DFT results

At the DFT-r2SCAN level, orthorhombic ordered Zn0.125Cd0.875S0.25Se0.5Te0.25 (Imm2) shows a volume per atom of 28.7 Å³ per atom.

According to DFT-r2SCAN, orthorhombic Nb2Ir3Co3 (Amm2) has a volume per atom of 13.8 Å³ per atom.